Computed values

GaN, vacancy on the N sublattice complexed with Be incorporated on the Ga sublattice, charge +1, spin 1/2, about C3v symmetry, nucleus: Ga with 4 N at 1.93 to 1.98 Å, 3.08 Å from the atom with the most spin, mean of 6 alike; DD-PBE0 on HSE06 geometries (remark: this charge is never the stable one; rough, as it's sensitive to the k-mesh; the isotropic part lacks core polarization); isotropic ⁶⁹Ga hyperfine coupling a: 26.0 MHz; axial ⁶⁹Ga hyperfine coupling b (A∥ = a + 2b): 1.46 MHz
second transition state in the aqueous cleavage of the Si-H bond of Si(CH3)3-H (a cluster model of hydrogen-rich SiC or SiCO) by water, 3 further explicit waters, in pure water, direct path with no adduct; at this point: H transfer; B3LYP-D4/C-PCM; Si-H distance (bond to the leaving group): 3.712 Å; magnitude of the imaginary frequency: 1274 cm-1
monoclinic HfO2 (P21/c), W incorporated on the Hf sublattice complexed with Ca incorporated on the Hf sublattice, charge -1, spin 1/2, about C1 symmetry, nucleus: O with 1 W at 2.14 Å and 3 Hf at 2.16 to 2.26 Å, 2.14 Å from the atom with the most spin; r2SCAN on HSE06 geometries (remark: in a test radical the isotropic part was over 25% off the all-electron value); isotropic ¹⁷O hyperfine coupling a: -4.63 MHz; axial ¹⁷O hyperfine coupling b (A∥ = a + 2b): -3.75 MHz
ordered Mg0.75Cd0.25Te (P-43m), Ti incorporated on the Mg sublattice, atomically ordered alloy; HSE06 hybrid DFT (remark: a charge may not be stable; this method missed its lab check); highest stable charge: 2 e
the product complex of the gas-phase silylation RhCl3 + SiH2Cl2 → Rh(SiHCl2)Cl2 + HCl, singlet; PBE0-D3(BJ)//ωB97X-D3(BJ) (remark: not checked against measurements; a ground state's spin is unsure); enthalpy at 298 K relative to the separated reactants: -167.4 kJ/mol
bare amorphous Al2O3, surface Al atom (bonded to 5 O; 3.0 Å below the adsorbate-free surface's top heavy atom) beside reacted ZnEt2 (split into C2H5Zn (on O) and C2H5 (on Al)), coverage 0.90 per nm²; r2SCAN ΔSCF on r2SCAN+rVV10 geometries (remark: its lab check passed, but had no case like this; one small patch, and a learned potential made the glass; its calibration, in a metal, may not carry over; other products may be lower); core-level Al 2p3/2 binding energy (from the vacuum level of the adsorbate-free surface, calibrated to one measured line): 80.03 eV
rhombohedral InSe, Fe interstitial; DD-RSH-CAM (remark: a lower state may be missing; this method missed its lab check); highest stable charge: 2 e; lowest stable charge: 0.00 e
MgO (Fm-3m), Tc on Mg's site, net spin 3 μB at charge +2 and 2 μB at charge +1; r2SCAN meta-GGA (remark: such energies were too low in their lab check); vertical emission energy if radiative (electron capture at charge +2): 2.22 eV; vertical photoionization energy (electron release from charge +1): 4.48 eV; vertical emission energy if radiative (hole capture at charge +1): 1.21 eV; vertical photoionization energy (hole release from charge +2): 3.47 eV
amorphous oxide of In and Zn in the atomic ratio 1:1, O atom (bonded to 2 In and 2 Zn; 3.72 Å from the defect) at an O vacancy with one H 2.0 Å away (charge -1; as H on metal; the missing O was bonded to 3 In and 1 Zn; the metals nearest to the vacant site are Zn at 1.5 Å, In at 2.0 Å, In at 2.3 Å, In at 2.8 Å and In at 3.0 Å); HSE06 on r2SCAN geometries (remark: such values missed their lab check; a learned potential made the glass; it may ionize in a larger cell; metals trap two of the electrons, and in HSE06 such forms are almost never as stable as charge +1; the sign means little, as η is near 1); quadrupole coupling C_Q of ¹⁷O: -1.76 MHz
low quartz (SiO2), Zr incorporated on the Si sublattice complexed with Ga incorporated on the Si sublattice, charge 0, spin 1/2, about C1 symmetry, nucleus: Ga with 4 O at 1.75 to 1.93 Å, part of the defect, 1.93 Å from the atom with the most spin; r2SCAN on HSE06 geometries (remark: HSE06, which gave the structure, may spread the hole too far); quadrupole coupling eQVzz/h of ⁶⁹Ga: 54.3 MHz; net spin on the atom (in its Voronoi cell): -0.010 electrons
lone In adatom at a step of Au(100) whose edge runs along a close-packed row; DFT (PBEsol); energy at the step's foot relative to the terrace: -0.120 eV
c-BP, Ir incorporated on the B sublattice; r2SCAN meta-GGA; Bader charge of the Ir atom (defect charge +2): -0.41 e; Bader charge of the Ir atom (defect charge +1): -0.48 e; Bader charge of the Ir atom (defect charge 0): -0.54 e; Bader charge of the Ir atom (defect charge -1): -0.61 e
amorphous-phase Ti36Al24C40, liquid-quenched, without atomic vibrations; r2SCAN + Kubo-Greenwood on PBEsol geometries (remark: this method missed its lab check on glasses; some light atoms bonded to each other; not fully relaxed; a learned potential made the glass); residual resistivity: 265 μΩ cm
Σ9 (221)[1-10] symmetric tilt GB in fcc Ag with substitutional Ga, 80-site bicrystal (narrowest width 5.8 Å, GBs 14 Å apart) with one Ga per 0.51 nm² of GB, stretched normal to the GB plane at 0 K with the lateral cell vectors frozen; r2SCAN meta-GGA (remark: not checked against measurements; the boundary with Ga gave way in part first, so it may depend much on the loading steps; the clean boundary gave way in part first, so it may depend much on the loading steps; too small to tell from the scatter between runs); change in the ideal tensile strength from the clean boundary's: -1.7 %
atomic N adsorbed on Ru(0001) precovered with 0.6 cymene per nm², 1.59 nm² cell, cymene: p-cymene; rev-vdW-DF2; net Bader charge on the adsorbate: -0.89 e; work function change on adsorption: 0.03 eV; highest harmonic wavenumber of the adsorbate: 541 cm-1
NH3(a) → NH2(a) + H(a) on Rh(111) precovered with 1.3 hexafluoroacetylacetonato ligands/nm², 1.57 nm² cell, hfac: hexafluoroacetylacetonate; rev-vdW-DF2 (remark: this method missed its lab check on clean surfaces' barriers; any barrier to entering the layer is left out); energy of the transition state relative to the gas-phase reactant: 0.08 eV
CdTe (F-43m), pure shear stress on the (110) plane in the [001] direction; r2SCAN meta-GGA; strain normal to the plane (at 1.4% shear strain): 0.0 %; strain normal to the plane (at 3.5% shear strain): 0.0 %; strain normal to the plane (at 7% shear strain): 0.0 %; strain normal to the plane (at 10.5% shear strain): 0.1 %; strain normal to the plane (at 14% shear strain): 0.1 %; strain normal to the plane (at 17.5% shear strain): 0.4 %
gas-phase reaction of PtCl2(CO)2 with H2S giving the oxidative-addition product PtH(SH)Cl2(CO)2; PBE0-D3(BJ)//ωB97X-D3(BJ) (remark: the same calculation in ωB97M-V missed its lab check on activation energies); activation enthalpy at 298 K (from separated reactants, singlet path): 147.8 kJ/mol
gaseous In(OAc)3, name: tris(acetato)indium; binary-encounter-Bethe (BEB) theory on G0W0 levels//ωB97X-D3(BJ) (remark: not checked against measurements); total electron-impact ionization cross section at 100 eV: 27.0 Å²; total electron-impact ionization cross section at 200 eV: 22.9 Å²; total electron-impact ionization cross section at 500 eV: 14.3 Å²; total electron-impact ionization cross section at 1000 eV: 8.86 Å²
reaction Ni(acac)2* + H* → Ni(acac)* + Hacac* on Al/Ni-terminated NiAl(110) precovered with 11.0 H per nm², 1.64 nm² cell, Hacac: acetylacetone (enol), acac: acetylacetonate; rev-vdW-DF2 (remark: this method missed its lab check on clean surfaces' barriers; a lower path, on which other bonds change too, may exist; only an estimate, as no saddle converged); activation barrier from the separately adsorbed reactants: 1.05 eV
amorphous oxide of In and Zn in the atomic ratio 2:1, Zn atom (bonded to 5 O; 3.81 Å from the defect) at an O vacancy (charge +2; the missing O was bonded to 4 In; nearest metals In at 2.1 Å, In at 2.3 Å, In at 2.5 Å, In at 2.6 Å and In at 3.3 Å); LAK on r2SCAN geometries (remark: such values missed their lab check; a learned potential made the glass; the sign means little, as η is near 1); quadrupole coupling C_Q of ⁶⁷Zn: -18.4 MHz
aqueous cleavage of the Ga-O bond of [Ga(OH)3-OSi(OH)3]⁻ (a cluster model of a silicate of Ga) by H2O2 (keeping its O-O bond), 3 extra explicit H2O, [etchant] = 1 M, incoming ligand coordinates to the metal first; PBE0-D3(BJ)/SMD//B3LYP-D4 (remark: this method missed its lab check; includes the metal's uptake of water; the metal may hold too few waters; forms with a further bridge, which can be much lower, were left out); Gibbs energy of the first transition state relative to the separated reactants (Ga-O forms and H transfer, 25 °C): 39.4 kJ/mol
cubic Y2O3 (Ia-3), Ge on Y's site next to interstitial H, in its lowest form at each charge; DD-r2SCAN (remark: not checked against measurements); lowest principal value of the elastic dipole (positive if it expands the crystal) (charge +2, Fermi level at the valence band top): -9.3 eV; middle principal value of the elastic dipole (positive if it expands the crystal) (charge +2, Fermi level at the valence band top): -8.1 eV; highest principal value of the elastic dipole (positive if it expands the crystal) (charge +2, Fermi level at the valence band top): -4.0 eV
adsorbed Al(CH3)I2 splitting into adsorbed AlI2 and CH3 on the η2-CuAl(001) slab (Al/Cu-terminated, axes b < c < a); rev-vdW-DF2 (remark: this method puts whole depositions too far uphill); reaction energy (each species adsorbed separately): 0.18 eV
magnesium-doped Hf0.5Zr0.5O2 in the polar Pca2_1 phase, Mg on 3.12% of cation sites with compensating V_O on 1.56% of O sites, in-plane lattice fixed to the polar phase's (001) plane at +3% biaxial strain, most stable orientation of this phase, one Zr16Hf15MgO63 special quasirandom structure; HSE06 on r2SCAN+rVV10 geometries (remark: not checked against measurements); energy relative to the polar Pca21 film: -22.9 meV per formula unit
gaseous TiCl4(OMe2), name: tetrachloro(dimethyl ether)titanium; binary-encounter-Bethe (BEB) theory on G0W0 levels//ωB97X-D3(BJ) (remark: not checked against measurements); total electron-impact ionization cross section at 100 eV: 24.2 Å²; total electron-impact ionization cross section at 200 eV: 19.1 Å²; total electron-impact ionization cross section at 500 eV: 11.1 Å²; total electron-impact ionization cross section at 1000 eV: 6.73 Å²
rearranged, fluorinated (10-10) surface of wurtzite ZnO with fluorine on it, after exchange of 0.7 oxygen atoms per square nanometer for 2 F each, 1.34 nm² surface cell; r2SCAN+rVV10; number of broken back bonds in the cell: 0
Si(001)-(2×1):H surface (termination intact outside the sites involved), band of the antisymmetric Ge-H stretch of GeH2 bonded to Ge and Si (one mode per cell) at the reacting site after the step Ge2H6(g) → Ge2H5* + H* (at the two atoms of one dimer (bare Si and bare Si)), cell area 2.4 nm²; DFT (PBEsol) (remark: not checked against measurements; the product may have lower forms; rough, from few k-points); infrared intensity (per cell, summed over both in-plane directions): 130 km/mol
hexagonal La2O3 (P-3m1), Si incorporated on the La sublattice complexed with Hf incorporated on the La sublattice, charge +2, atom: Hf with 6 O at 2.08 to 2.18 Å, part of the defect; r2SCAN meta-GGA; Bader charge of Hf (ground state): 2.60 e
dissociation of adsorbed cyclopentadienylaluminium dichloride into adsorbed AlCl2 and adsorbed cyclopentadienyl on the (110) surface of Al/Co-terminated CoAl; harmonic transition-state theory on optB88-vdW//rev-vdW-DF2 (remark: the same calculation in rev-vdW-DF2 missed its lab check on barriers; an adsorbate's ring lies on the surface, and has nearly left its metal); log10 of the forward rate constant in s⁻¹ (200 °C): 7.4; log10 of the forward rate constant in s⁻¹ (300 °C): 8.5; log10 of the forward rate constant in s⁻¹ (400 °C): 9.3
gas-phase dissociation SeMe(tBu)⁻ (in loosely held pieces) → Se(tBu)⁻ + CH3; ωB97M-V//ωB97X-D3(BJ) (remark: not checked against measurements; the ion is at best metastable); dissociation energy at 0 K: 0.29 eV
Ni3Si (Pm-3m), Co solute, element-rich limits at μ_i = μ_i(pure element) or where a vacancy formation energy reaches zero, other compounds neglected; RPBE on r2SCAN geometries (remark: the same calculation in r2SCAN missed its lab check; this route is in doubt); equilibrium activation energy of diffusion by Ni vacancies, from its most stable site (Ni-rich): 2.40 eV; equilibrium activation energy of diffusion by Ni vacancies, from its most stable site (Si-rich): 1.83 eV